Computed values

DFT (r2SCAN) run on K₃Bi₃SnO₈ [R3̄m, rhombohedral] finished: CBM effective mass = 0.54 m0
r2SCAN+U run on FeIn₂TeO₈ [Cmmm, orthorhombic] finished: magnetization M = 0.00 μB per atom
r2SCAN+U run on Rb₄NaPu₃O₁₂ [C2/m, monoclinic] finished: main component Vzz of the EFG tensor at Na = -0.186 ×10²¹ V/m², electric field gradient asymmetry η at the sodium nucleus = 0.00, modulus of the sodium nuclear quadrupole coupling e²Qq/h = 0.467 MHz, highest zero-field quadrupole resonance frequency of the Na nuclei = 0.233 MHz
r2SCAN+rVV10 run on Ba5AlAt5 [C2/m] finished: Ba-5d N(EF) per eV per Ba atom = 0.22, Al-3p N(EF) per eV per Al atom = 0.71, At-6p N(EF) per eV per At atom = 0.011